Sr_i^0 in Sr2Pt4NiGe3 (space group #115) (supercell size: 30 atoms, reference: pure elements) was studied in GGA-PBEsol, where its ΔEf equals 1.5 eV.
The (010) surface of KNaTl2O2 (space group Cm) (7.1 Å film) was studied in HISS (remark: doubtful: it includes the strain energy of another functional's geometry), where its γ_surf equals 0.2 J/m2.
Ni_Fe in FeRh4 (space group #139) (1 of 5 replaced) was studied in r²SCAN (remark: not the ground state), where its energy of substitution equals -0.1 eV.
Within MS1, As_i^0 in Al7As6Sb (space group #160) (42-site supercell) is found to have a net magnetic moment of the simulation cell (spin only) of 0.997 μ_B and a maximum spin magnetic moment on a single atom of 0.283 μ_B.
In the lab, Fe3Al (Fm-3m) shows an ordered moment of 1.46 μB (for Fe, Fe II site, average). Within r²SCAN, triiron aluminide (space group #225) is found to have a D(E) averaged from about 0.4 eV below to about 0.4 eV above EF of 0.758 states/eV per atom, a spin polarisation in the vicinity of the Fermi level of -55.73 % and a maximum spin magnetic moment on a single atom of 2.666 μ_B.
Within GGA-PBEsol, the (001) surface of PuSb (space group Fm-3m) (15.4 Å film) is found to have a γ_surf of 0.8 J/m2.
Pt_Co in Zr6CoSi2 (space group #157) (1 of 6 replaced) was studied in SG4, where its D(E) averaged from about 0.4 eV below to about 0.4 eV above EF equals 1.048 states/eV per atom.
A neutral Th vacancy in Rb2ThPbS4 (space group P2/m) (32-atom cell, from the pure elements) was studied in r2SCAN+rVV10, where its ΔEf equals 10.4 eV.